Computed values

* RhPdAl2 [P4/mmm]: DFT-r2SCAN formation energy from the elements -1.01 eV/atom
* monoclinic NH4(Cl2)(HCl)Cl [No. 8]: optB86b-vdW magnetic moment 0.00 Bohr magnetons per atom
* monoclinic zirconium triselenide [No. 11]: a calculation of effective masses (r2SCAN on HSE06+D3's structure, without spin-orbit coupling) average hole effective mass 0.51 m₀, effective hole mass m_h* along the direction of smallest mass 0.20 m₀, effective hole mass m_h* along the direction of largest mass 3.18 m₀, m*_DOS,h 1.29 m₀, splitting between the top two valence bands at the VBM 0.24 eV, minimum energy spacing between the highest and second-highest valence bands near the band edge 0.17 eV
* WMoTe4 [P-6m2]: HSE06+D3 calculated minimum direct band gap 1.59 eV, crystallographic density D_x 8.57 g cm⁻³, energy relative to competing phases 81 meV/atom
* rhombohedral KLi5Sn2 [No. 166]: r2SCAN, from the optical spectrum free-carrier plasma frequency ω_p 3.87 eV
* BiTeCl [P63mc]: r2SCAN+D4 lowest optical phonon frequency 18 1/cm, highest optical phonon frequency for q → 0 including the nonanalytic term 194 1/cm, total hyperbolic bandwidth 92 1/cm, lowest IR-active phonon frequency 89 1/cm
* CdGaSbTe [R3m]: DFT-HSE06 calculated minimum direct band gap 0.69 eV
* orthorhombic CsRb(OCN)2 [No. 28]: DFT-HSE06 calculated energy gap 6.10 eV
* β-SrBr2 [Fm-3m]: r2SCAN+rVV10 static dielectric constant ε_0 7.6
* SrPd5P3 [Cmcm]: PBEsol, Reuss's bound at 300 K bulk modulus in the Reuss approximation at 300 K calculated with the PBEsol functional 131.1 GPa
* monoclinic LiTaNbS4 [No. 10]: DFT (LDA) formation energy from the elements -1.22 eV/atom
* cubic dipotassium hexafluoronickelate [No. 225]: r2SCAN+rVV10 volume per atom 13.9 A^3/atom
* orthorhombic Ni2AlSi3 [No. 20]: DFT-r2SCAN hyperbolic bandwidth 0.00 eV, CIE 1976 a,b chroma 3, color coordinate L* 74, CIELAB a* -2, yellowness (b*) -2, lowest plasma energy ħω_p over all polarisations 3.35 eV
* orthorhombic Ca2MnAs2 [No. 36]: r2SCAN, averaged at 300 K average hole effective mass 1.66 m₀
* tetragonal PtThO [No. 129]: DFT-HSE06 magnetic moment 0.00 Bohr magnetons per atom
* rhombohedral Li3Lu2Te4 [No. 166]: r2SCAN+rVV10 lowest plasma energy ħω_p over all polarisations 0.65 eV, planar-surface α_s 72 %, negative of the ratio of the real to the imaginary part of the permittivity at 633 nm 0.00, R at 633 nm 18 %, T_vis (daylight, 10 nm thick film) 82 %, reflectance contrast between polarisations at 633 nm 10 points